First-principles data

Q: What does r²SCAN give for a Mg$_4$PdPt$_2$Ag(0001) slab [R$\bar{3}$m, no. 166] (Ag-terminated, with Mg beneath)?
A: The work function is 3.97 eV.

Q: What does r²SCAN give for a NbRh(100) slab [P2/m, no. 10] (terminated by a half layer of Rh, with NbRh beneath)?
A: The work function is 4.47 eV.

Q: What does r²SCAN give for the (100) surface of Co2Si3 [P-4c2] (ending in Si over Si and 2 Co)?
A: The work function is 4.93 eV.

Task: estimate the r²SCAN result for a CaLa$_2$C(0001) slab [P$\bar{3}$m1, no. 164] (La-terminated, with C beneath).
Answer: work function 3.38 eV

Q: What does r²SCAN give for a Cu$_3$Sn(130) slab [Cmcm, no. 63] (terminated by a half layer of Cu, with a half layer of Sn, Cu, Cu, CuSn, 2 Cu, Cu, Cu, 2 Cu, 2 Sn, 2 Cu, Cu, Cu, 2 Cu, CuSn, Cu, Cu, 2 Sn, 2 Cu and Cu beneath)?
A: The work function is 4.51 eV.

Q: What does r²SCAN give for a ScMnFe(011) slab [Imma, no. 74] (terminated by a half layer of Fe, with Sc beneath)?
A: The work function is 3.11 eV.

Task: estimate the r²SCAN result for the (110) surface of ZrW4O12 [I4/mmm] (ending in O over 2 W).
Answer: work function 3.18 eV

Task: estimate the r²SCAN result for the (011) surface of W2RhIr5 [Amm2] (ending in 2 Ir over WIr).
Answer: work function 5.16 eV

Task: estimate the r²SCAN result for the (001) surface of ZnMnCrS4 [Imma] (ending in Zn over 2 S).
Answer: work function 5.23 eV

Q: What does r²SCAN give for an Ag$_3$SeF$_8$(001) slab [C222, no. 21] (terminated by a half layer of Ag, with 2 F beneath)?
A: The work function is 6.88 eV.

Q: What does r²SCAN give for a La$_{21}$Mn$_8$C$_{12}$Sb$_7$(111) slab [Fm$\bar{3}$m, no. 225] (Mn-terminated, with 3 C beneath)?
A: The work function is 2.84 eV.

Q: What does r²SCAN give for the (101) surface of ErRh2Si2 [I4/mmm] (ending in half a plane of Er over Rh)?
A: The work function is 3.62 eV.

Q: What does r²SCAN give for the (111) surface of BaPtGa [P213] (ending in 3 Ba over 3 Pt)?
A: The work function is 2.17 eV.

Task: estimate the r²SCAN result for a RuIn$_3$(100) slab [P4$_2$/mnm, no. 136] (RuIn$_2$-terminated, with RuIn$_2$ beneath).
Answer: work function 4.20 eV

Q: What does r²SCAN give for a SrMgAu$_2$Ga$_2$(10$\bar{1}$1) slab [P$\bar{3}$m1, no. 164] (terminated by a half layer of Mg, with Au beneath)?
A: The work function is 3.72 eV.

Q: What does r²SCAN give for a HfPdGa(0001) slab [P$\bar{6}$2c, no. 190] (Hf$_3$Pd-terminated, with Pd beneath)?
A: The work function is 3.86 eV.